Task: estimate the DFT (PBEsol) result for ε-zirconium dihydride (compare: elements).
Answer: PBEsol band gap 0.00 eV

Task: estimate the DFT (PBEsol) result for monoclinic Dy2O3 in C2/m (compare: structure) (remark: 4f levels left out).
Answer: PBEsol band gap 3.98 eV
Experimentally, Dy2O3 (Ia-3) has a band gap of 5.0 eV.